crystal, system, functional, remark, Ru 3d5/2 BE shift from the substrate signal [eV], initial-state contribution to the Ru 3d5/2 core-level shift relative to the substrate peak [eV], relaxation contribution to the Ru 3d5/2 chemical shift with respect to the substrate peak [eV]
bare RuAl(110) surface, "surface Ru atom (bonded to 6 Al and 4 Ru, and to 2 C and Ru of the adsorbate; 0.3 Å above the adsorbate-free surface's top heavy atom; one of 2 alike) beside intact adsorbed (2,4-dimethylpentadienyl)(ethylcyclopentadienyl)ruthenium, at a coverage of 1.00/nm²", r2SCAN ΔSCF on r2SCAN+rVV10 geometries, "its lab check passed, but had no case like this; partly dissociated, with a bond stretched by over 18%", 0.55, 0.60, -0.05